Simulation summary

According to r²SCAN-D4//ωB97X-D3(BJ), gas-phase HfCl(OH)2 fragmentation yielding HfCl(OH) and OH (remark: not checked against measurements; the spin-orbit correction may lower a closed shell slightly too much) has a BDE at 0 K of 5.74 eV.
According to CCSD(T)//ωB97X-D3(BJ), bond breaking in a free MoH molecule to give neutral Mo and H atoms (remark: not checked against measurements) has a BDE at 0 K of 2.32 eV.
At the PBE0-D3(BJ)//ωB97X-D3(BJ) level, the gas-phase dissociation SiMe2(nPr) → SiMe2 + nPr (remark: not checked against measurements) shows a BDE at 0 K of 2.64 eV.
According to ωB97M-V//ωB97X-D3(BJ), gas-phase Ti(NH2)4 fragmentation yielding Ti(NH2)3 and NH2 (remark: not checked against measurements) has a BDE at 0 K of 3.52 eV.
According to r²SCAN-D4//ωB97X-D3(BJ), the gas-phase dissociation BF2(NH3) → BF2 + NH3 (remark: not checked against measurements) has a BDE at 0 K of 0.82 eV.
At the CCSD(T)//ωB97X-D3(BJ) level, cleavage of the GeCl–F bond in gas-phase GeFCl (remark: not checked against measurements) shows a BDE at 0 K of 5.45 eV.
According to B2GP-PLYP-D3(BJ)//ωB97X-D3(BJ), cleavage of the RuBr–Cl bond in gas-phase RuClBr (remark: not checked against measurements) has a BDE at 0 K of 3.82 eV.
At the CCSD(T)//ωB97X-D3(BJ) level, the gas-phase dissociation SbMe3 → SbMe2 + CH3 (remark: not checked against measurements) shows a BDE at 0 K of 2.49 eV.
According to CCSD(T)//ωB97X-D3(BJ), cleavage of the RhFCl–F bond in gas-phase RhF2Cl (remark: not checked against measurements) has a BDE at 0 K of 2.90 eV.
According to r²SCAN-D4//ωB97X-D3(BJ), the gas-phase dissociation MoCpCl(CO)3 → MoCp(CO)3 + Cl (remark: not checked against measurements) has a BDE at 0 K of 3.09 eV.
According to B2GP-PLYP-D3(BJ)//ωB97X-D3(BJ), the gas-phase dissociation GeHMeCl → GeMeCl + H (remark: not checked against measurements) has a BDE at 0 K of 1.79 eV.
At the CCSD(T)//ωB97X-D3(BJ) level, cleavage of the InClBr–Cl bond in gas-phase InCl2Br (remark: not checked against measurements) shows a BDE at 0 K of 3.66 eV.